Q: What does r2SCAN ΔSCF give for a vacant Zn site neighboring a H interstitial defect in zinc blende ZnS (charge -1, atom: S with 1 H at 1.36 Å and 3 Zn at 2.38 to 2.39 Å, 1.4 Å from the defect) (remark: such values missed their lab check, which had only other elements)?
A: The S 2p core-electron binding energy shift (ΔCEBE) relative to the pristine lattice is 0.76 eV, the initial-state S 2p binding-energy shift with respect to the pristine crystal is 0.48 eV and the final-state contribution to the S 2p core-level shift relative to the perfect crystal is 0.28 eV.

Q: What does RPBE on r2SCAN geometries give for Cr on W's site in W2C (P-31m) (rich limits set by the pure elements or spontaneous vacancies, ignoring other compounds) (remark: not checked against measurements)?
A: The Cr impurity formation energy in the W-rich limit, referenced to bulk Cr is -0.07 eV and the Cr impurity formation energy in the C-rich limit, referenced to bulk Cr is -0.12 eV.

Task: estimate the optB86b-vdW on r2SCAN geometries result for solute Hf atoms in Al (aluminium) (No. 225) (remark: the same calculation in r2SCAN missed its lab check on differences between solutes).
Answer: activation energy for vacancy-mediated diffusion at equilibrium, referenced to the most stable site 1.81 eV

Task: estimate the HISS result for a H interstitial defect neighboring a native O interstitial in m-hafnium dioxide (spin-polarized, total moment 1 μB at charge state +2 and 0 μB at charge state +1, not the lowest-energy structure but a metastable one at charge state +1) (remark: the pair isn't bound at some charges; one charge is only metastable).
Answer: generalized coordinate change ΔQ, charge states +2/+1 6.23 amu^½ Å and largest atomic displacement between the +2 and +1 charge states 0.84 Å